First-principles data

PBE0-D3(BJ)//ωB97X-D3(BJ) predicts that the gas-phase dipolar dissociation e⁻ + ScCl3(py) → ScCl3⁻ + py⁺ + e⁻ (py: pyridine) (remark: not checked against measurements) has a thermochemical threshold energy at 0 K of 8.80 eV.
PBEsol ΔSCF on r2SCAN geometries gives Mg on Hf's site next to S on O's site in monoclinic HfO2 [P21/c] (charge -2, on the O site with 3 Hf at 2.04 to 2.14 Å, atom: Mg with 5 O at 1.96 to 2.40 Å and 1 S at 2.32 Å, part of the defect) (remark: such values missed their lab check, which had only other elements; the frozen core may make Mg's shifts 10 to 20% too large) a core-level Mg 2p binding-energy shift (relative to Mg on Hf's site at charge -2) of -0.52 eV.